First-principles data

When rhombohedral BiLa3O6 (space group R-3) is calculated with r²SCAN, the V/N is 18.1 Å³/atom.

When hexagonal In3Pt2Sc3 (space group P-62m) is calculated with r²SCAN, the V/N is 20.2 Å³/atom.

We ran GGA-PBEsol on Ca4ReN4 (space group P-1) and found that its V/N is 14.9 Å³/atom.

We ran r²SCAN on Sc4CoZn3 (space group Im-3m) and found that its V/N is 17.9 Å³/atom.